When (1-ethyl-1,4-cyclohexadiene)(ethylbenzene)ruthenium adsorbed on hydroxylated (-111) surface of monoclinic ZrO2, with 4.5 bridging OH groups per nm² (in-plane cell area 1.33 nm²) is calculated with transition-state theory on rev-vdW-DF2//r2SCAN+rVV10 (remark: not checked against measurements), the activation energy for molecular desorption from the Arrhenius equation at 250 °C is 0.78 eV, the log10 of the molecular desorption rate constant in s⁻¹ at 150 °C is 9.0, the log10 of the molecular desorption rate constant in s⁻¹ at 250 °C is 10.8, the log10 of the molecular desorption rate constant in s⁻¹ at 350 °C is 12.0 and the log10 of the molecular desorption rate constant in s⁻¹ at 450 °C is 12.8. When tetrakis(dimethylamido)hafnium adsorbed on a full inhibitor layer of aniline (bound by aniline + OH* → C6H6N* + H2O; 2.7 per nm²), less one molecule per cell, on amorphous TiO2 with 4.1 OH/nm² (in-plane cell area 1.46 nm²) is calculated with transition-state theory on HSE06-D3(BJ)//r2SCAN+rVV10 (remark: not checked against measurements; one patch of a glass that a learned potential made; with estimated vibrations), the activation energy for molecular desorption from the Arrhenius equation at 250 °C is 2.22 eV, the log10 of the molecular desorption rate constant in s⁻¹ at 150 °C is -3.5, the log10 of the molecular desorption rate constant in s⁻¹ at 250 °C is 1.6 and the log10 of the molecular desorption rate constant in s⁻¹ at 350 °C is 5.0. We ran transition-state theory on r2SCAN+rVV10 on bis(cyclopentadienyl)ruthenium adsorbed on amorphous WO3 surface bearing 4.1 OH groups per square nanometer, a model of the native oxide on W metal (in-plane cell area 1.46 nm²) (remark: not checked against measurements; one patch of a glass that a learned potential made) and found that its activation energy for molecular desorption from the Arrhenius equation at 250 °C is 0.87 eV, its log10 of the desorption prefactor of the molecularly adsorbed species in s⁻¹ at 250 °C is 16.9, its log10 of the molecular desorption rate constant in s⁻¹ at 150 °C is 6.4, its log10 of the molecular desorption rate constant in s⁻¹ at 250 °C is 8.5, its log10 of the molecular desorption rate constant in s⁻¹ at 350 °C is 9.8 and its log10 of the molecular desorption rate constant in s⁻¹ at 450 °C is 10.7. When dimethylbis(methylcyclopentadienyl)hafnium adsorbed on a full inhibitor layer of bis(dimethylamino)dimethylsilane (bound by SiMe2(NMe2)2 + H* → SiC4H12N* + C2H7N; 1.7 per nm²) on amorphous HfO2 with 6.7 OH per nm² (1.19 nm² cell) is calculated with transition-state theory on r2SCAN+rVV10 (remark: not checked against measurements; crowded by its periodic images; one patch of a glass that a learned potential made; with estimated vibrations), the activation energy for molecular desorption from the Arrhenius equation at 250 °C is 0.56 eV, the log10 of the desorption prefactor of the molecularly adsorbed species in s⁻¹ at 250 °C is 18.4, the log10 of the molecular desorption rate constant in s⁻¹ at 150 °C is 11.7 and the log10 of the molecular desorption rate constant in s⁻¹ at 250 °C is 13.0. We ran transition-state theory on optB88-vdW//r2SCAN+rVV10 on tetraisopropoxohafnium adsorbed on a full inhibitor layer of bis(dimethylamino)dimethylsilane (bound by SiMe2(NMe2)2 → SiC4H12N* + C2H6N*; 1.3 per nm²) on clean W(110) surface (in-plane cell area 1.48 nm²) (remark: not checked against measurements; with estimated vibrations) and found that its activation energy for molecular desorption from the Arrhenius equation at 250 °C is 1.10 eV, its log10 of the molecular desorption rate constant in s⁻¹ at 150 °C is 6.8, its log10 of the molecular desorption rate constant in s⁻¹ at 250 °C is 9.3 and its log10 of the molecular desorption rate constant in s⁻¹ at 350 °C is 11.0. We ran transition-state theory on rev-vdW-DF2//r2SCAN+rVV10 on MoCl5 adsorbed on a full inhibitor layer of acetylacetone (enol) (bound by Hacac → C5H7O2* + ½ H2; 2.7 per nm²), less one molecule per cell, on clean Co(0001) surface (in-plane cell area 1.47 nm²) (remark: not checked against measurements; the inhibitors move aside, over an unknown barrier; with estimated vibrations) and found that its activation energy for molecular desorption from the Arrhenius equation at 400 °C is 3.85 eV, its log10 of the molecular desorption rate constant in s⁻¹ at 250 °C is -19.2, its log10 of the molecular desorption rate constant in s⁻¹ at 400 °C is -10.9 and its log10 of the molecular desorption rate constant in s⁻¹ at 550 °C is -5.7. When bis(ethylcyclopentadienyl)ruthenium adsorbed on a full inhibitor layer of aniline (bound by aniline + OH* → C6H6N* + H2O; 3.6 per nm²), less one molecule per cell, on native oxide of Co metal (wurtzite CoO(0001) model, 5.7 bridging OH groups per nm²) (in-plane cell area 1.40 nm²) is calculated with transition-state theory on r2SCAN+rVV10 (remark: not checked against measurements; the reference layer relaxed to a lower form; with estimated vibrations), the activation energy for molecular desorption from the Arrhenius equation at 250 °C is 0.98 eV, the log10 of the desorption prefactor of the molecularly adsorbed species in s⁻¹ at 250 °C is 18.2, the log10 of the molecular desorption rate constant in s⁻¹ at 150 °C is 6.6, the log10 of the molecular desorption rate constant in s⁻¹ at 250 °C is 8.8 and the log10 of the molecular desorption rate constant in s⁻¹ at 350 °C is 10.3. When MoO2Cl2 adsorbed on a full inhibitor layer of pyridine (bound by pyridine → C5H4N* + ½ H2; 4.5 per nm²) on bare TiN(100) (1.78 nm² cell) is calculated with transition-state theory on r2SCAN+rVV10 (remark: not checked against measurements; the adsorbed precursor is ionized, so this holds only at about one per cell; with estimated vibrations), the activation energy for molecular desorption from the Arrhenius equation at 400 °C is 1.07 eV, the log10 of the desorption prefactor of the molecularly adsorbed species in s⁻¹ at 400 °C is 16.4, the log10 of the molecular desorption rate constant in s⁻¹ at 250 °C is 6.1, the log10 of the molecular desorption rate constant in s⁻¹ at 400 °C is 8.5 and the log10 of the molecular desorption rate constant in s⁻¹ at 550 °C is 9.9. We ran transition-state theory on optB88-vdW//r2SCAN+rVV10 on tetrakis(dimethylamido)hafnium adsorbed on a full inhibitor layer of aniline (bound by aniline → C6H6N* + ½ H2; 2.6 per nm²), less one molecule per cell, on clean Mo(110) surface (in-plane cell area 1.54 nm²) (remark: not checked against measurements; with estimated vibrations) and found that its activation energy for molecular desorption from the Arrhenius equation at 250 °C is 1.03 eV, its log10 of the molecular desorption rate constant in s⁻¹ at 150 °C is 6.7, its log10 of the molecular desorption rate constant in s⁻¹ at 250 °C is 9.1 and its log10 of the molecular desorption rate constant in s⁻¹ at 350 °C is 10.7. When tricarbonyl(trimethylenemethane)ruthenium adsorbed on a full inhibitor layer of tris(dimethylamino)(methyl)silane (bound by SiMe(NMe2)3 + H* → SiC5H15N2* + C2H7N; 1.4 per nm²), less one molecule per cell, on amorphous SiO2 with 4.1 OH/nm² (in-plane cell area 1.45 nm²) is calculated with transition-state theory on optB88-vdW//r2SCAN+rVV10 (remark: not checked against measurements; one patch of a glass that a learned potential made; the slab has a lower form; with estimated vibrations), the activation energy for molecular desorption from the Arrhenius equation at 250 °C is 0.87 eV, the log10 of the molecular desorption rate constant in s⁻¹ at 150 °C is 7.1, the log10 of the molecular desorption rate constant in s⁻¹ at 250 °C is 9.1 and the log10 of the molecular desorption rate constant in s⁻¹ at 350 °C is 10.5. When HfCl4 adsorbed on a full inhibitor layer of 1,2,4-triazole (bound by triazole → C2H3N3*; 3.8 per nm²), less one molecule per cell, on clean Ru(0001) surface (in-plane cell area 1.57 nm²) is calculated with transition-state theory on rev-vdW-DF2//r2SCAN+rVV10 (remark: not checked against measurements; with estimated vibrations), the activation energy for molecular desorption from the Arrhenius equation at 250 °C is 2.21 eV, the log10 of the molecular desorption rate constant in s⁻¹ at 150 °C is -8.8, the log10 of the molecular desorption rate constant in s⁻¹ at 250 °C is -3.7 and the log10 of the molecular desorption rate constant in s⁻¹ at 350 °C is -0.3. We ran transition-state theory on r2SCAN+rVV10 on Hf(NO3)4 adsorbed on a full inhibitor layer of acetic acid (bound by AcOH → C2H3O2* + ½ H2; 6.7 per nm²) on clean Cu(111) surface (in-plane cell area 1.48 nm²) (remark: not checked against measurements; the adsorbed precursor has a lower state, perhaps behind a barrier; with estimated vibrations) and found that its activation energy for molecular desorption from the Arrhenius equation at 250 °C is 0.52 eV, its log10 of the desorption prefactor of the molecularly adsorbed species in s⁻¹ at 250 °C is 17.7, its log10 of the molecular desorption rate constant in s⁻¹ at 150 °C is 11.4 and its log10 of the molecular desorption rate constant in s⁻¹ at 250 °C is 12.6. We ran transition-state theory on ωB97M-V//r2SCAN+rVV10 on Mo(CO)6 adsorbed on a full inhibitor layer of (dimethylamino)trimethylsilane (bound by SiMe3(NMe2) + H* → SiC3H9* + C2H7N; 2.7 per nm²) on amorphous Al2O3 with 7.2 OH/nm² (in-plane cell area 1.11 nm²) (remark: not checked against measurements; one patch of a glass that a learned potential made; the slab has a lower form; with estimated vibrations) and found that its activation energy for molecular desorption from the Arrhenius equation at 250 °C is 0.56 eV, its log10 of the molecular desorption rate constant in s⁻¹ at 150 °C is 9.7, its log10 of the molecular desorption rate constant in s⁻¹ at 250 °C is 11.0 and its log10 of the molecular desorption rate constant in s⁻¹ at 350 °C is 11.9. When pentakis(dimethylamido)tantalum adsorbed on amorphous Si3N4 with 4.3 NH2 and 4.3 NH per nm² (1.16 nm² cell) is calculated with transition-state theory on r2SCAN+rVV10 (remark: not checked against measurements; one patch of a glass that a learned potential made; the slab has a lower form), the activation energy for molecular desorption from the Arrhenius equation at 250 °C is 0.94 eV, the log10 of the desorption prefactor of the molecularly adsorbed species in s⁻¹ at 250 °C is 19.0, the log10 of the molecular desorption rate constant in s⁻¹ at 150 °C is 7.8, the log10 of the molecular desorption rate constant in s⁻¹ at 250 °C is 10.0, the log10 of the molecular desorption rate constant in s⁻¹ at 350 °C is 11.4 and the log10 of the molecular desorption rate constant in s⁻¹ at 450 °C is 12.4. When tetrakis(dimethylamido)molybdenum adsorbed on a-MoO3 with 4.1 OH/nm² (Mo native oxide model) (in-plane cell area 1.46 nm²) is calculated with transition-state theory on HSE06-D3(BJ)//r2SCAN+rVV10 (remark: not checked against measurements; one patch of a glass that a learned potential made), the activation energy for molecular desorption from the Arrhenius equation at 250 °C is 2.86 eV, the log10 of the molecular desorption rate constant in s⁻¹ at 150 °C is -14.3, the log10 of the molecular desorption rate constant in s⁻¹ at 250 °C is -7.8, the log10 of the molecular desorption rate constant in s⁻¹ at 350 °C is -3.4 and the log10 of the molecular desorption rate constant in s⁻¹ at 450 °C is -0.2. When acetylacetone (enol) adsorbed on amorphous Ta2O5 with 4.7 OH/nm² (in-plane cell area 1.27 nm²) is calculated with transition-state theory on r2SCAN+rVV10 (remark: not checked against measurements; one patch of a glass that a learned potential made; the slab has a lower form), the activation energy for molecular desorption from the Arrhenius equation at 250 °C is 1.26 eV, the log10 of the desorption prefactor of the molecularly adsorbed species in s⁻¹ at 250 °C is 19.0, the log10 of the molecular desorption rate constant in s⁻¹ at 150 °C is 4.0, the log10 of the molecular desorption rate constant in s⁻¹ at 250 °C is 6.9, the log10 of the molecular desorption rate constant in s⁻¹ at 350 °C is 8.8 and the log10 of the molecular desorption rate constant in s⁻¹ at 450 °C is 10.2. We ran transition-state theory on r2SCAN+rVV10 on tricarbonyl(trimethylenemethane)ruthenium adsorbed on a full inhibitor layer of (dimethylamino)trimethylsilane (bound by SiMe3(NMe2) + H* → SiC3H9* + C2H7N; 3.4 per nm²), less one molecule per cell, on amorphous InGaZnO4 with 6.9 OH per nm² (1.16 nm² cell) (remark: not checked against measurements; one patch of a glass that a learned potential made; the slab has a lower form; with estimated vibrations) and found that its activation energy for molecular desorption from the Arrhenius equation at 250 °C is 0.49 eV, its log10 of the desorption prefactor of the molecularly adsorbed species in s⁻¹ at 250 °C is 17.6, its log10 of the molecular desorption rate constant in s⁻¹ at 150 °C is 11.6 and its log10 of the molecular desorption rate constant in s⁻¹ at 250 °C is 12.8. We ran transition-state theory on HSE06-D3(BJ)//r2SCAN+rVV10 on HfCl4 adsorbed on a full inhibitor layer of ethanol (bound by EtOH + OH* → C2H5O* + H2O; 5.6 per nm²), less one molecule per cell, on native copper oxide modeled as Cu2O(100) with 5.6 bridging OH nm⁻² (in-plane cell area 1.43 nm²) (remark: not checked against measurements; with estimated vibrations) and found that its activation energy for molecular desorption from the Arrhenius equation at 250 °C is 1.10 eV, its log10 of the molecular desorption rate constant in s⁻¹ at 150 °C is 4.3, its log10 of the molecular desorption rate constant in s⁻¹ at 250 °C is 6.8 and its log10 of the molecular desorption rate constant in s⁻¹ at 350 °C is 8.5.